Computed values

With rev-vdW-DF2, we obtain for Hf(NEtMe)4 adsorbed on bare TiN(111), ending in Ti (0.68 intact molecules per nm²) (remark: may include a change of the slab's magnetic state; at best metastable, as a reacted form is lower in r2SCAN+rVV10) a shortest bond from adsorbate N to surface Ti of 2.23 Å.